First-principles data

the monocation [Pt(OH)(H<sub>2</sub>O)<sub>3</sub>]⁺ in water solution (square-planar geometry, singlet state) was studied in B3LYP-D4/C-PCM with no outer waters, where its bond distance between platinum and the hydroxyl oxygen equals 1.974 Å, its length of the shortest Pt–OH₂ bond equals 2.048 Å and its longest Pt–O(H2O) bond equals 2.109 Å.